Simulation summary

- Fe₃Co₂ (space group #164), ε_biax = -4.5% in the (0001) plane, all other strains zero: PBEsol+DMFT largest lasting moment of a d shell in the paramagnet 2.080 μB, largest instantaneous moment of a d shell 2.466 μB
- ordered FeP₀.₂₅Sb₀.₆₂₅As₀.₁₂₅ (space group #8): PBEsol+DMFT largest lasting moment of a d shell in the paramagnet 0.758 μB, largest instantaneous moment of a d shell 1.795 μB, mass enhancement of the quasiparticles 2.155
- BaVMnP₂ (space group #119): PBEsol+DMFT largest lasting moment of a d shell in the paramagnet 1.856 μB, largest instantaneous moment of a d shell 2.576 μB
- MnFe₈Co₃Pt₄ (space group #99): PBEsol+DMFT largest lasting moment of a d shell in the paramagnet 2.603 μB, largest instantaneous moment of a d shell 2.831 μB